[LDA (VWN)] B3 beryllium sulfide, under biaxial strain of +1% in the (001) plane: computed smallest direct gap = 5.408 eV
[GW (G0W0 from HSE06)] MgLa2SnO6 (R-3, rhombohedral): computed smallest direct gap = 6.858 eV
[GGA-PBEsol] MgTiGa2 (P4/mmm, tetragonal): volume = 15.9 Å³ per atom
[HSE06 hybrid DFT] CuSiAsS (R3m, rhombohedral): computed band gap = 1.10 eV
[rVV10] InSbSe3 (P3m1, trigonal): formation energy = -0.36 eV per atom
[rVV10] C6H4N2Se (P21/c), at 3 GPa (remark: doubtful): hole mass (harmonic mean over directions) = 3.510 m_e
[MACE-MPA-0 (machine-learned potential)] YFeZn5 (P4/mmm, tetragonal) (remark: not the ground state): formation energy = -0.06 eV per atom
[EAM (force field)] W3Au (Pm-3n), -0.8% uniaxial strain along [111]: volume = 17.0 Å³ per atom
[GGA-PBEsol] Hf2Ir2Co2InGa (P-4m2, tetragonal), under biaxial strain of -2% in the (001) plane: density of states within about 0.2 eV of the Fermi level = 0.648 states/eV per atom, energy relative to the unstrained cell = 13.19 meV/atom, mean in-plane stress, positive in tension = -6.498 GPa
[GGA-PBEsol] CsNa2BiSe4 (I-42m, tetragonal): density = 4.341 g/cm³, mean distance to the nearest neighbour = 2.801 Å, lattice constant a = 7.724 Å, lattice constant c = 9.025 Å, mean distance from the Bi site to its 4 nearest neighbours = 2.594 Å
[r2SCAN meta-GGA] LaPtGeSi (Cmcm, orthorhombic): lattice constant a = 4.356 Å, lattice constant b = 17.22 Å, lattice constant c = 4.341 Å, density = 8.864 g/cm³, mean distance to the nearest neighbour = 2.668 Å
[PBEsol+DMFT] CrC2 (P6/mmm, hexagonal), in the CrB2 lattice: largest lasting moment of a d shell in the paramagnet = 1.386 μB, largest instantaneous moment of a d shell = 2.356 μB, mass enhancement of the quasiparticles = 2.648
[DD-r²SCANH] Tl3WO3F3 (R3, rhombohedral), pressurized to 4 GPa: computed smallest direct gap = 5.186 eV
[GGA-PBEsol] Y2Ga2Se (R-3m, rhombohedral), under biaxial strain of -3% in the (0001) plane: density of states within about 0.2 eV of the Fermi level = 0.235 states/eV per atom, energy relative to the unstrained cell = 22.94 meV/atom, mean in-plane stress, positive in tension = -5.794 GPa
[MACE-MPA-0 (machine-learned potential)] Mg2SnHg2Te5 (R3m, rhombohedral): formation energy = -0.40 eV per atom
[r²SCAN+D3(BJ)] Nb2Hf2S7Te (Pm, monoclinic): density of states within about 0.4 eV of the Fermi level = 0.567 states/eV per atom, shear modulus (Hill average) = 20.70 GPa, Young's modulus (Hill average) = 53.50 GPa, Poisson's ratio (Hill average) = 0.292